DFT results

| Crystal | System | Functional | Wiberg bond order from Hf to the ligand's O on N | Wiberg bond order between Hf and the ligand's carbonyl O | Lowest Wiberg index between hafnium and a hydroxo ligand | Maximum Hf–OH Wiberg bond index |
|---|---|---|---|---|---|---|
| aqueous [Hf(C2H3NO2)(OH)4]²⁻ | distorted octahedral, singlet, ligand bound by 1 O on N and 1 carbonyl O; ligand, in any protonation state: acetohydroxamate | ωB97M-V/SMD//B3LYP-D4 with no outer waters | 0.61 | 0.46 | 0.63 | 0.70 |